Within r2SCAN ΔSCF on r2SCAN+rVV10 geometries, a surface Mg atom (bonded to 5 O; 1.1 Å below the adsorbate-free surface's top heavy atom; one of 3 alike) beside the adsorbed product of the step OH* + EtSH → SEt* + H2O on MgO(111) (hydroxylated, bridging OH: 13.1 nm⁻²) (adsorbed at a surface density of 1.09 × 10¹⁴ per cm²) (remark: its lab check passed, but had no case like this; its calibration, in a metal, may not carry over; the product may have lower forms) is found to have a Mg 2p3/2 core-level binding energy (CLBE, from the surface's pre-adsorption vacuum level, aligned to one measured peak) of 51.71 eV.